Calculated properties

SiO2(101) (α-cristobalite, 4.9 single silanols/nm²), reaction O-AlMe2* + iPrOH → O-AlMe(OiPr)* + CH4 (co-reactant's ligand exchange; following O-H* + AlMe3 → O-AlMe2* + CH4; the grafted Al is bonded to one O and one OH of the surface), 1.63 nm² surface cell by transition-state theory on RPBE//r2SCAN+rVV10 (remark: r2SCAN+rVV10 missed its lab check on barriers) → log10 of the rate constant of crossing the barrier in s⁻¹ (from the adsorbed state, 100 °C) 4.2, log10 of the rate constant of crossing the barrier in s⁻¹ (from the adsorbed state, 200 °C) 6.0, log10 of the rate constant of crossing the barrier in s⁻¹ (from the adsorbed state, 300 °C) 7.2, log10 of the rate constant of crossing the barrier in s⁻¹ (from the adsorbed state, 400 °C) 8.0